First-principles data

Calculations on MgAu3 in I4/mmm, no. 139 ([001] axis strained uniaxially by -1%) with DFT (r2SCAN) yield a mean transverse normal strain of 0.452 %.